DFT results

Ag5CuSn2 in No. 25, neutral oxygen interstitial, 32-atom simulation cell, with respect to the elemental phases / DFT (PBE) (remark: doubtful: it includes the strain energy of another functional's geometry) / E_f: 0.28 eV
HfZrTiN3 in No. 156, neutral missing nitrogen atom (next to 3 Hf and 3 Zr), 24-atom simulation cell, with respect to the elemental phases / DFT (PBEsol) / E_f: 3.69 eV
skutterudite cobalt triantimonide, neutral antisite antimony on the cobalt sublattice, 32-atom supercell, Sb-rich conditions / DFT (PBEsol) (remark: doubtful: it includes the strain energy of another functional's geometry) / E_f: 3.04 eV
nickel thiogallate in No. 12, neutral missing sulfur atom (4-fold site), 28-atom simulation cell, with respect to the elemental phases / rev-vdW-DF2 / E_f: 1.59 eV
SnSi5C6 in P3m1, neutral C vacancy (site 4 of 6), 48-atom cell, from the pure elements / DFT-LDA (remark: doubtful: it includes the strain energy of another functional's geometry) / E_f: 3.77 eV
WTaS2Se2 in No. 187, neutral lithium interstitial, 24-atom simulation cell, with respect to the elemental phases / rev-vdW-DF2 (remark: doubtful: it includes the strain energy of another functional's geometry) / E_f: -1.14 eV
SnSi3Ge4 in R3m, neutral Ge vacancy (site 3 of 4), 32-atom cell, from the pure elements / DFT (PBE) / E_f: 1.39 eV
fluorite-type strontium dichloride in No. 225, neutral missing strontium atom, 24-atom supercell, Sr-rich conditions / DFT (PBEsol) (remark: doubtful) / E_f: 10.05 eV
cubic tricobalt tetraoxide, neutral boron interstitial, 28-atom supercell, Co-rich conditions / DFT (PBE) (remark: doubtful) / E_f: 2.04 eV
ordered Hg0.2Zn0.8S0.6Se0.4 in No. 8, neutral antisite mercury on the zinc sublattice (site 4 of 4), 30-atom simulation cell, with respect to the elemental phases / DFT (r2SCAN) (remark: doubtful: it includes the strain energy of another functional's geometry) / E_f: 1.73 eV
YNi2B2C in I4/mmm, neutral B vacancy, 30-atom cell, from the pure elements / r²SCAN+rVV10 (remark: doubtful: it includes the strain energy of another functional's geometry) / E_f: 2.20 eV
Mg4CdZnO6 in P2/m, neutral O vacancy (site 3 of 4), 24-atom cell, from the pure elements / DFT (r2SCAN) / E_f: 7.32 eV
HfTaSe3Te in Pm, neutral Hf vacancy (next to 3 Se and 3 Te), 24-atom cell, from the pure elements / r²SCAN+D3(BJ)-ATM (remark: doubtful: it includes the strain energy of another functional's geometry) / E_f: 3.89 eV
ordered In0.5Ga0.5As0.875Sb0.125 in No. 38, neutral missing arsenic atom (site 3 of 5), 32-atom simulation cell, with respect to the elemental phases / MACE-MPA-0+D3(BJ) (machine-learned potential) / E_f: 2.07 eV
Hf2Nb2C2PN in No. 139, neutral antisite nitrogen on the phosphorus sublattice, 32-atom simulation cell, with respect to the elemental phases / PET-OMat-S (machine-learned potential) / E_f: -2.12 eV
EuO in Fm-3m, neutral Eu vacancy, 32-atom cell, O-rich / MACE-MPA-0 (machine-learned potential) / E_f: -4.00 eV